Computed values

r2SCAN predicts that the neutral Ru vacancy (V_Ru) in TaRuCoGa (No. 216) (32-atom cell) has a mean radial displacement of the defect's first coordination shell (positive outward) of -0.094 angstrom and a max. displacement of host atoms of 0.109 angstrom. r2SCAN gives a neutral Nb-on-Sc antisite in Sc2NbB6 (P6/mmm) (27-atom cell) a mean radial displacement of the defect's first coordination shell (positive outward) of -0.004 angstrom and a max. displacement of host atoms of 0.009 angstrom. r2SCAN predicts that the neutral Ba vacancy (V_Ba) in Ba3SrPt3 (No. 148) (28-atom cell) has a mean radial displacement of the defect's first coordination shell (positive outward) of 0.327 angstrom and a max. displacement of host atoms of 0.608 angstrom. r2SCAN predicts that the neutral Y vacancy (V_Y) (site 2 of 2) in YNiB4 (No. 139) (24-atom cell) has a mean radial displacement of the defect's first coordination shell (positive outward) of -0.004 angstrom and a max. displacement of host atoms of 0.139 angstrom. r2SCAN predicts that a neutral Zn-on-Ge antisite in Cu2ZnGeS2Te2 (Fmm2) (32-atom cell) has a mean radial displacement of the defect's first coordination shell (positive outward) of 0.015 angstrom and a max. displacement of host atoms of 0.139 angstrom. r2SCAN gives neutral antisite Al on the Ni sublattice (Al_Ni) (next to 8 Al, 1 Ni and 5 Rh) in RhNiAl2 (No. 123) (24-atom cell) a mean radial displacement of the defect's first coordination shell (positive outward) of 0.051 angstrom and a max. displacement of host atoms of 0.111 angstrom. r2SCAN gives the neutral Nb vacancy (V_Nb) in niobium disilicide (NbSi2) (No. 151) (27-atom cell) a mean radial displacement of the defect's first coordination shell (positive outward) of -0.062 angstrom and a max. displacement of host atoms of 0.158 angstrom. r2SCAN gives a neutral Nb-on-Zn antisite in NbPd6Zn (P4/mmm) (32-atom cell) a mean radial displacement of the defect's first coordination shell (positive outward) of -0.018 angstrom and a max. displacement of host atoms of 0.036 angstrom. r2SCAN gives the neutral C vacancy (V_C) (next to 2 Hf and 4 Ti) in Ti3Hf2C2N3 (No. 44) (50-atom cell) a mean radial displacement of the defect's first coordination shell (positive outward) of 0.099 angstrom and a max. displacement of host atoms of 0.138 angstrom. r2SCAN predicts that the neutral Ti vacancy (V_Ti) in Ti2Nb3CN4 (No. 187) (40-atom cell) has a mean radial displacement of the defect's first coordination shell (positive outward) of 0.127 angstrom and a max. displacement of host atoms of 0.435 angstrom. r2SCAN predicts that the neutral Al vacancy (V_Al) in Zr3CoPtNiAl3 (No. 143) (27-atom cell) has a mean radial displacement of the defect's first coordination shell (positive outward) of -0.031 angstrom and a max. displacement of host atoms of 0.244 angstrom. r2SCAN predicts that a neutral W vacancy (site 2 of 2) in TiNbW2N4 (Amm2) (24-atom cell) has a mean radial displacement of the defect's first coordination shell (positive outward) of 0.119 angstrom and a max. displacement of host atoms of 0.156 angstrom. r2SCAN+D3(BJ) gives neutral antisite I on the Cl sublattice (I_Cl) in Y2H2ClI3 (No. 156) (32-atom cell) a mean radial displacement of the defect's first coordination shell (positive outward) of 0.063 angstrom and a max. displacement of host atoms of 0.106 angstrom. PBEsol gives neutral antisite Sc on the Co sublattice (Sc_Co) in Sc2Co3Pt (No. 194) (36-atom cell) a mean radial displacement of the defect's first coordination shell (positive outward) of 0.077 angstrom and a max. displacement of host atoms of 0.122 angstrom. r2SCAN predicts that a neutral In vacancy (site 6 of 6) in In6GaAlN8 (Cm) (32-atom cell) has a mean radial displacement of the defect's first coordination shell (positive outward) of 0.165 angstrom and a max. displacement of host atoms of 0.238 angstrom. r2SCAN gives a neutral Te vacancy in HgZn3Se3Te (P3m1) (32-atom cell) a mean radial displacement of the defect's first coordination shell (positive outward) of -0.369 angstrom and a max. displacement of host atoms of 0.712 angstrom. r2SCAN gives neutral antisite Ag on the Al sublattice (Ag_Al) (site 3 of 6) in NiAgCu2Al6 (No. 8) (30-atom cell) a mean radial displacement of the defect's first coordination shell (positive outward) of 0.034 angstrom and a max. displacement of host atoms of 0.178 angstrom. r2SCAN predicts that the neutral Ca vacancy (V_Ca) in Ca2AgGa6Sn (No. 115) (30-atom cell) has a mean radial displacement of the defect's first coordination shell (positive outward) of -0.020 angstrom and a max. displacement of host atoms of 0.076 angstrom. r2SCAN predicts that the neutral C vacancy (V_C) in YFeC (No. 131) (24-atom cell) has a mean radial displacement of the defect's first coordination shell (positive outward) of -0.071 angstrom and a max. displacement of host atoms of 0.071 angstrom. HSE06 gives the neutral O vacancy (V_O) (3-fold site) in Na2ScCrO4 (No. 10) (32-atom cell) a mean radial displacement of the defect's first coordination shell (positive outward) of 0.024 angstrom and a max. displacement of host atoms of 0.065 angstrom. HSE06 gives the neutral Si vacancy (V_Si) in Zn2GeSiN4 (No. 121) (40-atom cell) a mean radial displacement of the defect's first coordination shell (positive outward) of 0.467 angstrom and a max. displacement of host atoms of 0.467 angstrom. r2SCAN gives the neutral Rh vacancy (V_Rh) (5-fold site) in LaRh2P2 (No. 129) (40-atom cell) a mean radial displacement of the defect's first coordination shell (positive outward) of 0.043 angstrom and a max. displacement of host atoms of 0.166 angstrom. r2SCAN gives neutral antisite Cu on the Sb sublattice (Cu_Sb) (4-fold site) in LaCuPdSb2 (No. 129) (40-atom cell) a mean radial displacement of the defect's first coordination shell (positive outward) of -0.114 angstrom and a max. displacement of host atoms of 0.187 angstrom. PBEsol predicts that neutral antisite As on the Co sublattice (As_Co) in cobalt sulfarsenide (CoAsS) (No. 31) (24-atom cell) has a mean radial displacement of the defect's first coordination shell (positive outward) of 0.185 angstrom and a max. displacement of host atoms of 0.200 angstrom. r2SCAN gives neutral antisite Al on the Pt sublattice (Al_Pt) in LaPtPdAl2 (No. 129) (30-atom cell) a mean radial displacement of the defect's first coordination shell (positive outward) of 0.101 angstrom and a max. displacement of host atoms of 0.195 angstrom. r2SCAN predicts that the neutral In vacancy (V_In) (site 1 of 4) in In4Ga3PAs6 (No. 1) (28-atom cell) has a mean radial displacement of the defect's first coordination shell (positive outward) of -0.201 angstrom and a max. displacement of host atoms of 0.443 angstrom. r2SCAN+rVV10 gives a neutral Te vacancy (site 3 of 3) in W2Mo2S5Te3 (P3m1) (48-atom cell) a mean radial displacement of the defect's first coordination shell (positive outward) of -0.072 angstrom and a max. displacement of host atoms of 0.086 angstrom. r2SCAN predicts that a neutral Sb vacancy in Ba2AuSb (Fm-3m) (32-atom cell) has a mean radial displacement of the defect's first coordination shell (positive outward) of 0.029 angstrom and a max. displacement of host atoms of 0.235 angstrom. r2SCAN gives neutral antisite Mg on the Ca sublattice (Mg_Ca) in CaMg2PBi (No. 156) (45-atom cell) a mean radial displacement of the defect's first coordination shell (positive outward) of -0.038 angstrom and a max. displacement of host atoms of 0.080 angstrom. r2SCAN gives a neutral V-on-Nb antisite in Nb2VN3 (R32) (24-atom cell) a mean radial displacement of the defect's first coordination shell (positive outward) of -0.035 angstrom and a max. displacement of host atoms of 0.037 angstrom. r2SCAN gives a neutral Sb vacancy in CsLi2Sb (Pmmn) (32-atom cell) a mean radial displacement of the defect's first coordination shell (positive outward) of 0.009 angstrom and a max. displacement of host atoms of 0.260 angstrom. r2SCAN gives the neutral Sn vacancy (V_Sn) (site 1 of 2) in Ir5In2Sn5 (No. 107) (36-atom cell) a mean radial displacement of the defect's first coordination shell (positive outward) of 0.045 angstrom and a max. displacement of host atoms of 0.210 angstrom.